DFT results

Re3Pb [P4mm], on the lattice of Mn3Pb | mBEEF | D(E) averaged from about 0.4 eV below to about 0.4 eV above E_F: 0.770 states/eV per atom
SnWMoS6 [P3m1] | rev-vdW-DF2 | ΔE_f: -0.56 eV atom⁻¹
Cr2Au5Si [Pbam] | DFT (PBEsol) (remark: not the ground state) | D(E) averaged from about 0.4 eV below to about 0.4 eV above E_F: 0.450 states/eV per atom | degree of spin polarisation around E_F: -0.98 % | largest atomic spin magnetic moment: 3.214 μ_B
Ta2W2Ir [I4/mmm] | optB88-vdW | D(E) averaged from about 0.2 eV below to about 0.2 eV above E_F: 0.733 states/eV per atom
Ag4Co3IrTe8 [R-3m], -3% biaxial strain in the (0001) plane | PBEsol+DMFT | calculated bandgap energy: 0.00 eV
FeGa4Al [I4/mcm], +1% uniaxial strain along [110] | r2SCAN meta-GGA | D(E) averaged from about 0.4 eV below to about 0.4 eV above E_F: 0.397 states/eV per atom | degree of spin polarisation around E_F: -32.93 % | largest atomic spin magnetic moment: 1.600 μ_B
CdCrRh4Ga2 [P4/mmm] | MS-PBEl (remark: doubtful: the average over energy may be far from the value at the Fermi level itself, and can even change the other way) | D(E) averaged from about 0.4 eV below to about 0.4 eV above E_F: 0.431 states/eV per atom
Pt5Cu2Al7 [Cmmm] | r2SCAN meta-GGA | unit-cell edge length a: 4.112 Å | cell length b: 28.80 Å | c lattice constant: 3.306 Å | theoretical density: 10.95 g/cm^3 | mean nearest-neighbor separation: 2.617 Å
Mn5Sn2Si [Cmmm] | DFT (PBEsol) | ΔE_f: 0.07 eV atom⁻¹
ZnS2C2Te6F6 [R-3] | rev-vdW-DF2 | mean atomic volume: 22.9 Å3/atom
Hg3Zn2S5 [I-4m2], +1% uniaxial strain along [001] | r2SCAN meta-GGA | electron effective mass m*: 0.08 m₀
SrNb2O5 [Cmmm] | HSE06 hybrid DFT | D(E) averaged from about 0.4 eV below to about 0.4 eV above E_F: 0.156 states/eV per atom